Computed values

Formula & Space group & Functional & Result \\
\hline
Pb$_3$PdPt$_2$LaCa$_2$ & Amm2 & HSE06 & calculated band gap 0.00 eV \\
Co$_3$Ru$_3$NbTa & P$\bar{4}$m2 & r2SCAN & density of states within about 0.2 eV of the Fermi level 1.026 states/eV per atom \\